| Formula | Symmetry | Case | Functional | Remark | Result | experimental value |
|---|---|---|---|---|---|---|
| Sn2ZrHfSe8 | I-4m2 | - | DFT-HSE06 | - | calculated direct gap Eg,dir 1.005 eV | - |
| SnLiNO | R3m | - | DFT-PBEsol | - | elastic stiffness constant C13 35.73 GPa; elastic stiffness constant C33 111.0 GPa; elastic stiffness constant C44 26.82 GPa; VRH Poisson's ratio 0.291; polycrystalline longitudinal sound velocity 5.338 km s⁻¹; S-wave velocity of the polycrystalline material 2.897 km s⁻¹ | - |
| rhombohedral AlBiO3 | R3c | - | DFT-PBEsol | - | cell volume per atom 11.0 Å³ per atom | - |
| GaTiZr2 | P4/mmm | - | HSE12s | - | density of states within about 0.2 eV of the Fermi energy 0.670 states/eV per atom; mean Fermi speed 3.690 10⁵ m/s | - |
| Zn2AsBr | I-42d | - | SevenNet-0 (machine-learned potential) | - | cell volume per atom 26.7 Å³ per atom | - |
| AlInP2 | P3m1 | - | DFT (LDA) | - | cell volume per atom 22.2 Å³ per atom | - |
| Sb3Ga2N4As | R3m | constrained to the In3Ga2N4As lattice | HSE12s | doubtful | density of states within about 0.2 eV of the Fermi energy 0.169 states/eV per atom | - |
| Cd2Cs2SSe2 | C2/m | (100) biaxial strain, ε = +1% | DFT-HSE06 | - | lowest q = 0 optical phonon frequency ν_opt (minus sign if imaginary) 28.90 1/cm | - |
| AgPbInS3 | Cm | - | DFT-PBEsol | - | calculated band gap Eg 1.33 eV | - |
| TiNi2Si | Fm-3m | - | DFT-PBEsol | - | B0 210 GPa | - |
| Cu2Sb-type manganese aluminum germanide | - | external pressure of 5 GPa | DFT-PBEsol | - | density of states within about 0.2 eV of the Fermi energy 0.546 states/eV per atom; spin polarization around the Fermi energy -50.40 %; max. atomic spin moment ms 1.762 μB | MnAlGe (Cu2Sb type, P4/nmm) at ambient pressure: ordered moment 1.7 μB (for Mn, M(I) site) |
| Fe4AlGaB4 | C2/m | - | DFT-r2SCAN | - | cell volume per atom 9.1 Å³ per atom | - |